Simulation summary

hexagonal Hf<sub>2</sub>GeN [P6<sub>3</sub>/mmc], +1.2% biaxial strain in the (0001) plane by r2SCAN => volume 15.3 Å³ per atom
wolframite-type NiMoO4 [P2/c], -2% biaxial strain in the (001) plane by MACE-MPA-0+D3(BJ) (machine-learned potential) (remark: not the ground state) => lowest optical phonon at the zone centre (negative if imaginary) 94.35 cm⁻¹